## Ti8Al2C3N3 (P3m1), O substituting for N (site 2 of 3), 16.7% O
MS-PBEl results
density of states within about 0.4 eV of the Fermi energy: 0.385 states/eV per atom

## tetragonal TiWCo3Al3 (P-4m2), manganese replacing tungsten, 1 out of 4
PBEsol results
density of states within about 0.4 eV of the Fermi energy: 1.011 states/eV per atom
degree of spin polarisation around EF: -0.69 %
total spin moment per cell: 7.507 μB
max. atomic spin moment ms: 3.040 μB

## orthorhombic Ta3NbC4 (Fmm2)
HISS results
density of states within about 0.4 eV of the Fermi energy: 0.596 states/eV per atom

## cubic Sr2TiOsO6 (Fm-3m)
HISS results
remark: doubtful: the cells may be in different spin or electronic states, so their differences needn't come from the stated change
density of states within about 0.4 eV of the Fermi energy: 0.228 states/eV per atom

## cubic CrMn2Si (Fm-3m)
LDA results
density of states within about 0.4 eV of the Fermi energy: 0.947 states/eV per atom

## D022 TaAl3 (I4/mmm), gold replacing tantalum, 1 out of 9
PBEsol results
density of states within about 0.4 eV of the Fermi energy: 0.235 states/eV per atom

## rhombohedral SnGe7 (R3), arsenic replacing germanium (site 1 of 3), 1 out of 28
r2SCAN results
density of states within about 0.4 eV of the Fermi energy: 0.234 states/eV per atom

## V2NbTa2C5 (R-3m)
r²SCAN+D3(BJ)+SOC results
remark: doubtful: the cells may differ in a second way, such as a distortion that only some of them made, so their differences needn't come from the stated change
density of states within about 0.4 eV of the Fermi energy: 0.402 states/eV per atom